r²SCAN+SOC run on Pd2InGa (P63/mmc) finished: DOS within ~0.2 eV of E_F = 0.263 states/eV per atom
DFT (LDA) run on Sr5As3 (P63/mcm) finished: DOS within ~0.4 eV of E_F = 0.235 states/eV per atom
DFT (PBEsol) run on Ti6ZnBi (P-6m2), neutral Ti vacancy (site 2 of 2), 24-atom cell, from the pure elements finished: E_f = 1.5 eV
PET-OMAD-S (machine-learned potential) run on IrCu2Al4 (Cmmm) finished: bulk elastic modulus = 134 GPa
DFT (PBEsol) run on K2Cr2O7 (C2/c), vanadium-for-Cr substitution, 1 in 8 finished: cell spin magnetic moment = 1 Bohr magnetons, maximum site-projected spin moment = 0.366 Bohr magnetons
DFT (r2SCAN) run on Mg2ScCu (I4/mmm) finished: volume per atom = 20 Å^3/atom
DFT (PBEsol) run on Nb2Ru2Au (P4/mbm), neutral Nb-on-Au antisite, 30-atom cell, from the pure elements finished: E_f = 0.5 eV
DFT (r2SCAN) run on Y2PdAs2 (P63mc), Ni_Pd, 1 in 8 finished: length of lattice vector a = 4.233 Å, lattice parameter c = 14.10 Å, average bond length at the dopant site (3 nearest neighbors) = 2.325 Å, volumetric strain based on volume per atom = -0.716 %
DFT (LDA) run on CuIn2Se3Cl(010) slab (Cm), 8.2 Å film (remark: doubtful: it includes the strain energy of another functional's geometry) finished: surface energy per unit area = 0.6 J/m2
HISS+SOC run on IrInO4(001) slab (P2/c), 7.9 Å film (remark: doubtful) finished: calculated band-gap energy = 1.6 eV
PBEsol+DMFT run on Mo2C (I4/mcm) finished: maximum PM-phase persistent d-shell moment = 0.000 Bohr magnetons, largest equal-time local magnetic moment of any d shell = 1.717 Bohr magnetons, quasiparticle mass renormalization = 1.088
r²SCANh run on Sc3VO6 (R-3), Zr substituting for Sc, 8.33% Zr finished: calculated energy separation between the highest filled and lowest empty states = 0.233 eV, cell spin magnetic moment = 9 Bohr magnetons, maximum site-projected spin moment = 2.122 Bohr magnetons
DFT (PBEsol) run on ZrCu2Zn10 (P-1), Cd_Zn (10-fold site), 1 in 20 finished: DOS within ~0.4 eV of E_F = 0.296 states/eV per atom
DFT (PBEsol) run on 211 MAX phase Ta2AlC, Cu_Al, 1 in 8 finished: DOS within ~0.4 eV of E_F = 0.347 states/eV per atom
DFT (PBEsol) run on Fe6CoPtNi4 (Cm) finished: DOS within ~0.4 eV of E_F = 0.994 states/eV per atom, spin polarisation in the vicinity of the Fermi level = -21.19 %, maximum site-projected spin moment = 2.645 Bohr magnetons
hybrid DFT (HSE06) run on V10Co (C2/m), (100) surface, 10.4 Å film finished: calculated band-gap energy = 0.0 eV